According to DFT-PBEsol, hexagonal titanium nickel silicide (TiNi6Si4) (P-6m2) has an E_form of -0.7 eV/atom.

At the MACE-MPA-0 (machine-learned potential) level, orthorhombic Ba4SbCl5 (Immm) shows a G_Hill of 12.92 GPa, a Hill Young's modulus E_H of 32.95 GPa, a polycrystalline Poisson's ratio ν (Hill average) of 0.276, a polycrystalline P-wave velocity of 3.400 km s⁻¹, a transverse acoustic velocity v_T in polycrystalline form of 1.893 km s⁻¹ and a Debye temperature from elastic constants of 184.9 K.